* α-Ga2O3(0001) covered by hafnium digermanide: r²SCAN with HSE06 band edges (remark: this method failed its lab check) electron Schottky barrier -0.13 eV, hole Schottky barrier 4.75 eV
* tetragonal silver indium sulfide (110)/hexagonal tungsten disulfide (0001) heterostructure: r²SCAN+rVV10 with HSE06 band edges VBO (AgInS2 − WS2) -0.78 eV, CBO (AgInS2 − WS2) -0.83 eV
* 1L-SnS2 in contact with tantalum disulfide: r²SCAN+rVV10 with HSE06 band edges (remark: this method failed a lab check: a barrier's change between two contacts, against spectra) electron Schottky barrier 1.094 eV, hole Schottky barrier 1.37 eV
* tetragonal niobium tetratelluride (110)/hexagonal Ti2InN(10-10): r²SCAN+rVV10 interfacial work of separation 0.89 J/m², shortest distance across the interface 2.73 Å, junction contact potential 0.36 eV